Simulation summary

When a substitutional Mo impurity at the Zn site in wurtzite ZnO (q = +4) is calculated with r2SCAN meta-GGA, the average net Bader charge of 4 oxygen atoms at a distance of 1.8 Å from the defect centre is -1.08 e, the Bader charge on a single O atom at 2.3 Å from the defect centre is -1.27 e, the average net Bader charge of 3 zinc atoms at a distance of 3.3 Å from the defect centre is 1.27 e, the average net Bader charge of 6 zinc atoms at a distance of 3.4 Å from the defect centre is 1.28 e, the Bader charge on a single Zn atom at 3.5 Å from the defect centre is 1.28 e and the Bader charge on a single Zn atom at 5.5 Å from the defect centre is 1.23 e.
We ran r2SCAN meta-GGA on an O atom (bonded to 3 In; 3.89 Å from the defect) at interstitial H (charge -1; as H on metal; nearest metals In at 1.9 Å, In at 2.3 Å, In at 2.7 Å, In at 3.2 Å and Ga at 3.4 Å) in amorphous ternary oxide containing indium and gallium in a mole ratio of 1 to 1 (remark: not checked against measurements; a learned potential made the glass; usually not the lowest form at this charge; without the cell's charged background, about 0.2 eV higher per unit of positive charge; with the core hole its sign may differ) and found that its ΔEB(O 1s, initial state) with respect to the pristine-film O average is -0.29 eV and its initial-state oxygen 1s core-electron binding energy minus that of the same atom without the defect is -0.03 eV.
When the gas-phase reaction P(iPr)3 → P(iPr)2 + iPr is calculated with ωB97M(2)//PBE0-D3(BJ), the DH_298 (bond dissociation enthalpy) is 282.9 kJ mol⁻¹.
We ran PBE0-D3(BJ)//ωB97X-D3(BJ) on the bimolecular gas-phase addition step SiH₄ + RuO₄ → RuO₂(SiH₃O)(OH) (remark: not checked against measurements) and found that its ΔrH(298 K) is -305.1 kJ mol⁻¹.
When wurtzite Zn₀.₆₇Mg₀.₃₃O doped with In (8.33% of cation sites), charge-compensated by cation vacancies (4.17% of cation sites) (zero external stress, random alloy modelled by one Zn₂₆Mg₁₆In₄O₄₈ SQS) is calculated with DFT (PBEsol) (remark: not checked against measurements), the a-axis length is 3.327 angstrom and the unit-cell parameter c is 5.000 angstrom.
When carbon adatom layer on the aluminum-terminated Al₃Ti(110) surface (periodic surface cell of 1.4 square nanometres) is calculated with r2SCAN+rVV10//rev-vdW-DF2 (remark: not checked against measurements; the surface itself rearranges; may be far too high, as forms that rebuild the surface were set aside), the average formation energy per adsorbate with respect to CH₄ and H₂ gases, 11.4 adsorbates/nm² is 1.88 eV.
When tricarbonyl(trimethylenemethane)ruthenium adsorbed on a full inhibitor layer of pyridine (bound by pyridine → C5H4N* + ½ H2; 4.6 per nm²) on clean Mo(110) (1.54 nm² periodic slab model) is calculated with transition-state theory on optB88-vdW//r2SCAN+rVV10 (remark: not checked against measurements; with estimated vibrations), the log10 of the molecular desorption rate constant in s⁻¹ at 150 °C is 11.5 and the log10 of the molecular desorption rate constant in s⁻¹ at 250 °C is 12.7.
When NbI5 adsorbed on Si-terminated NbSi2(10-12) is calculated with r2SCAN+rVV10//rev-vdW-DF2 (remark: the same calculation in rev-vdW-DF2 missed its lab check; some starts fell apart, so it may be short-lived), the adsorption energy (negative values indicate binding) is -3.62 eV and the formation energy relative to Nb(s), HI(g) and H₂(g) is -7.14 eV.
We ran HSE06 hybrid DFT on a Ga vacancy in beta-Ga₂O₃ (at the Ga site with 4 O neighbors (average distance 1.84 Å), spin moment 1 μB in the 0 charge state and 2 μB in the -1 charge state, with the 0 charge state in a metastable structure) (remark: one charge is never the lowest (negative U); may be a broken-symmetry spin state) and found that its ε(0/-1) − Ev is 1.17 eV and its Ec − ε(0/-1) is 3.04 eV.
When an interstitial proton attached to O at the 180° domain wall lying in the (100) plane of the polar o-phase (Pca2₁) of HfO₂ (defect of charge +1 at the 3-coordinated O site (0.25, 0.75, 0.25) in paraelectric parent coordinates, one per 51 Å² of wall, tetragonal pattern unreversed, polar layers unshifted) is calculated with r2SCAN+rVV10 (remark: not checked against measurements; uncorrected for its images' field, which can attract the wall), the unsigned energy difference of the defect between the two domains is 0.005 eV.
When the aqueous cleavage of the In-O bond of In(OH)2(H2O)-OZn(OH)(H2O)2 (a cluster model of an oxide of In, Ga, Zn or Sn, such as IGZO or ITO) by oxalic acid (plus 3 explicit H2O, etchant conc. 1 M, route beginning with attachment of the incoming group to the metal) is calculated with ωB97M-V/C-PCM//B3LYP-D4 (remark: this method missed its lab check; the metal has fewer neighbors than in many solids, so may react far more easily than its film; the metal may hold too few waters; ωB97M-V's barriers on metals are below measured ones; forms with a further bridge, which can be much lower, were left out), the free energy of activation ΔG_act (25 °C, max. rise from reactants or any prior minimum) is 48.9 kJ mol⁻¹ and the log₁₀(k_TST/s⁻¹) per bond (25 °C, [etchant] = 1 M) is 4.2.
We ran DFT (PBEsol) on a single gold atom on the (111) face of aluminum (remark: the same calculation in r2SCAN+rVV10 missed its lab check on metal adatoms) and found that its Eb of the adatom relative to the free atom (negative = bound) is -3.773 eV.